r2SCAN+rVV10 run on AlN(0001), with three F for every four top Al atoms, surface Al atom (bonded to 3 N, and to N of the adsorbate; 1.7 Å below the adsorbate-free surface's top heavy atom) beside intact adsorbed pyridine, coverage 1.00 per nm² (remark: the slab has an unscreened polarization field; a bond of the surface opens) finished: d_min(Al–N) = 1.87 Å, maximum Al–N bond length = 1.90 Å, d(Al–N_ads) = 1.96 Å